According to r2SCAN+rVV10, SbI<sub>2</sub>Br<sub>3</sub>Cl<sub>6</sub> (space group C2/m, no. 12) has a mean Bader charge (Sb) of 2.36 e, a mean Bader charge (I) of 0.52 e, a mean Bader charge (Br) of -0.07 e and a mean Bader charge (Cl) of -0.53 e.
According to DFT-r2SCAN, the Ni-Cu-Ga compound Ni<sub>5</sub>CuGa<sub>6</sub> (space group Cmmm, no. 65) has an interband ε2 (3 eV) of 8.6 and an interband ε2 (5 eV) of 12.
According to DFT-r2SCAN, beta-BaHfP<sub>2</sub>O<sub>8</sub> has a quadrupole coupling size (Hf) of 761 MHz, a highest NQR line (Hf) of 163 MHz, a field gradient Vzz (P) of -3.48 ×10²¹ V/m² and a field gradient's asymmetry (P) of 0.00.
At the DFT-r2SCAN level, Sc6Co5Ru (space group Immm) shows a bulk modulus of 105 GPa.
At the r2SCAN+rVV10 level, BaAs2P (space group C2/m) shows a bulk modulus of 44 GPa.
At the DFT-r2SCAN level, Ti<sub>3</sub>O<sub>3</sub>N<sub>2</sub> (space group Cm, no. 8) shows an elastic constant (C46) of 0.1 GPa.
At the DFT-r2SCAN level, Ca3LaSi8 (space group P-4m2) shows a wavelength (dip in reflectance) of 400 nm and a reflectance (dip in reflectance) of 43 %.
According to r2SCAN+U, the strontium molybdenum fluoride SrMoF<sub>5</sub> (space group C2/c, no. 15) has an electron density of states mass of 5.3 m_e, an effective density of conduction states at 300 K of 3.1e+20 per cm³, a distance to the next conduction band of its spin of 0.28 eV, a hole density of states mass of 22 m_e, an effective density of valence states at 300 K of 2.6e+21 per cm³ and a distance to the next valence band of its spin of 0.19 eV.
According to DFT-r2SCAN, orthorhombic Sr<sub>2</sub>Ge (space group Pnma, no. 62) has a shear modulus of 18.2 GPa, a Young's modulus of 45.4 GPa, a Poisson ratio of 0.25, a density of 4.07 g/cm³, a hydrostatic bulk modulus of 29.7 GPa and a universal anisotropy index of 0.25.
At the r2SCAN+U level, the strontium cobalt iron oxide Sr<sub>2</sub>CoFeO<sub>6</sub> (space group Cmmm, no. 65) shows a quadrupole coupling size (Co) of 125 MHz, a highest NQR line (Co) of 26.8 MHz, a field gradient Vzz (Fe) of -4.43 ×10²¹ V/m² and a field gradient's asymmetry (Fe) of 0.32.
At the DFT-r2SCAN level, Na2Pb2Ge2O7 (space group P-3) shows a calculated least direct gap with spin-orbit coupling of 3.40 eV.
At the DFT-r2SCAN level, PbBa<sub>3</sub>Cl<sub>4</sub>F<sub>4</sub> (space group P4mm, no. 99) shows a field gradient Vzz (Pb) of 0.97 ×10²¹ V/m² and a field gradient's asymmetry (Pb) of 0.00.
According to DFT-r2SCAN, the Sc-Au-Zn-Ga compound ScAu<sub>2</sub>Zn<sub>2</sub>Ga (space group P-3m1, no. 164) has a states at Fermi level with spin-orbit coupling of 0.33 per eV per atom.
At the DFT-r2SCAN level, Sc<sub>6</sub>Ge<sub>2</sub>Se<sub>3</sub>S (space group C2/m, no. 12) shows a bulk modulus of 86 GPa.
At the r2SCAN+rVV10 level, PtGeO4 (space group C2/m) shows an electrons per atom (filled shells, O 2p) of 4.8 and a band centre from the valence band top (filled shells, O 2p) of -3.71 eV.
According to DFT-r2SCAN, the Y-Ru-In compound Y<sub>2</sub>RuIn<sub>3</sub> (space group P6<sub>3</sub>/mmc, no. 194) has a permittivity at 633 nm (ε1) of 3.5 and a permittivity at 633 nm (ε2) of 19.
According to DFT-r2SCAN, FeRh2Pt9 (space group P4/mmm) has a sizes of spin moments (with spin-orbit coupling, Fe) of 3.55 μB and a sizes of spin moments (with spin-orbit coupling, Rh) of 0.10 μB.
According to DFT-r2SCAN, YFe2Al3 (space group Cmcm) has a formation energy of -0.31 eV/atom.
According to DFT-r2SCAN, the V-Fe-Ir-Zn compound VFeIrZn (space group F-43m, no. 216) has a log moment slope with log volume of 1.52 and a hydrostatic bulk modulus of 199 GPa.
According to r2SCAN+U, the americium titanium oxide Am<sub>2</sub>TiO<sub>4</sub> (space group I4/mmm, no. 139) has a colour CIELAB (L*) of 41, a colour CIELAB (a*) of 11, a colour CIELAB (b*) of -11 and a colour CIELAB (C*) of 16.
At the DFT-r2SCAN level, ScRhIr2B2 (space group Cmmm) shows a resistivity times mean free path along worst axis of 24.8 ×10⁻¹⁶ Ω m².
At the DFT-HSE06 level, the copper magnesium platinum oxide CuMgPtO<sub>4</sub> (space group Imma, no. 74) shows a calculated band gap of 3.16 eV.
According to DFT-r2SCAN, the europium lutetium tin sulfide Eu<sub>4</sub>LuSn<sub>3</sub>S<sub>12</sub> (space group Pmc2<sub>1</sub>, no. 26) has a states at the Fermi level per eV per atom of its element (S 3p) of 0.042.
According to DFT-r2SCAN, Pu2Pt2Sn (space group P4/mbm) has a net magnetic moment of 0.00 μB/atom.